DFT results

At the PBEsol level, a neutral vacant Rb site in Rb2NaMnH6 (P-3m1, trigonal) (cell size N_atoms = 60) (remark: doubtful: differences from other cells or methods may come from unequal k-meshes, smearings or other settings) shows a largest spin moment on one atom of 1.876 μB.